DFT results

PBE+D3(BJ) predicts that In2Ga2SSe3 (P3m1, trigonal) (-1.5% biaxial strain in the (0001) plane, other dimensions held) has an average nearest-neighbor distance ⟨d_NN⟩ of 2.523 angstrom, a minimum distance from Se to its nearest neighbors of 2.480 angstrom and a maximum distance from Se to its first-shell neighbors of 2.606 angstrom. DFT (PBE) gives VMoTe2 (P-3m1, trigonal) (on the lattice of VMoSe2) (remark: doubtful) an average nearest-neighbor distance ⟨d_NN⟩ of 2.532 angstrom and a ⟨d_NN⟩ (Te site, 6-fold coordination) of 2.557 angstrom. DFT (PBEsol) gives diindium trioxide (P-3m1, trigonal) (on the lattice of Gd2O3) an average nearest-neighbor distance ⟨d_NN⟩ of 2.286 angstrom and a ⟨d_NN⟩ (In site, 7-fold coordination) of 2.395 angstrom. DFT (PBEsol) predicts that Ga3PAs2 (P3m1) (+1.12% shear strain between [1-100] and [0001]) has an average nearest-neighbor distance ⟨d_NN⟩ of 2.397 angstrom, a minimum distance from Ga to its nearest neighbors of 2.355 angstrom and a maximum distance from Ga to its first-shell neighbors of 2.450 angstrom.